Calculated properties

Compound	Symmetry	Case	Theory	Result
C4 Mn1 N1 S5	#15	at p = 2 GPa	LDA	calculated minimum vertical band gap 1.167 eV
ZrPt2	Immm	-	SevenNet-0 (machine-learned potential)	E_f -1.02 eV per atom